Calculated properties

With optB86b-vdW, we obtain for a Te_Se[0] center (site 5 of 5) in Cd₆Se₅Te [P3m1] (36-atom cell, chemical potentials of the pure elements) (remark: doubtful: it includes the strain energy of another functional's geometry) a ΔE_f of 0.53 eV.
With DFT (r2SCAN), we obtain for a P_Ga[0] center in GaAl₂As₂P [P3m1] (24-atom cell, chemical potentials of the pure elements) a ΔE_f of 2.76 eV.
Calculations on an In_P[0] center (site 2 of 2) in In₃P₂As [P3m1] (24-atom cell, chemical potentials of the pure elements) with DFT (r2SCAN) (remark: doubtful) yield a ΔE_f of 2.36 eV.
With DFT (r2SCAN), we obtain for a V_Ga[0] center (site 3 of 3) in ordered In₀.₅Ga₀.₃₇₅Al₀.₁₂₅N [Cm] (32-atom cell, chemical potentials of the pure elements) a ΔE_f of 7.39 eV.
Calculations on a V_Ga[0] center (site 2 of 2) in ordered Ga₀.₇₅Al₀.₂₅P [Pmm2] (32-atom cell, chemical potentials of the pure elements) with DFT (PBEsol) yield a ΔE_f of 4.53 eV.
Calculations on a V_W[0] center in TiW [P2₁/m] (Ti-rich limit, 32-atom supercell) with PET-OMAD-S (machine-learned potential) yield a ΔE_f of 3.05 eV.
Calculations on a neutral Li interstitial in SnGe [F-43m] (32-atom cell, Ge-rich) with PET-OMAD-S (machine-learned potential) yield a ΔE_f of -0.62 eV.
Calculations on a neutral Ti vacancy (15-fold site) in Ti5Si3 [P63/mcm] (32-atom cell, Si-rich) with SevenNet-l3i5 (machine-learned potential) yield a ΔE_f of 2.03 eV.
Calculations on a neutral Ni vacancy (next to 2 Co and 10 Ni) in CoNi3 [Cmmm] (32-atom cell, Co-rich) with PET-OMat-S (machine-learned potential) yield a ΔE_f of 1.54 eV.
With r²SCAN+rVV10, we obtain for an In_B[0] center in InBP₂ [P3m1] (36-atom cell, chemical potentials of the pure elements) a ΔE_f of -1.20 eV.
Calculations on a neutral Sn-on-Co antisite in Ru2CoSn [Fm-3m] (32-atom cell, from the pure elements) with rSCAN (remark: doubtful: it includes the strain energy of another functional's geometry) yield a ΔE_f of 0.03 eV.
Calculations on a Re_W[0] center in WReO₆ [P4/mmm] (32-atom cell, chemical potentials of the pure elements) with DFT (PBE) (remark: doubtful) yield a ΔE_f of 2.19 eV.
Calculations on a V_N[0] center in sinoite (Si₂N₂O) (30-atom cell, chemical potentials of the pure elements) with DFT (PBEsol) yield a ΔE_f of 5.61 eV.
Calculations on an Au_Hf[0] center (next to 2 Ag, 9 Al, 1 Au and 4 Hf) in Hf₄AuAgAl₆ [C2/m] (36-atom cell, chemical potentials of the pure elements) with DFT (PBE) (remark: doubtful: it includes the strain energy of another functional's geometry) yield a ΔE_f of 0.72 eV.
With DFT (PBE), we obtain for a V_Si[0] center (site 1 of 4) in CoNi₃Si₈ [C2/m] (36-atom cell, chemical potentials of the pure elements) a ΔE_f of 1.09 eV.
Calculations on a V_O[0] center (next to 3 Al and 1 Zn) in ordered ZnGa₀.₅Al₁.₅O₄ [R-3m] (28-atom cell, chemical potentials of the pure elements) with BLYP yield a ΔE_f of 6.08 eV.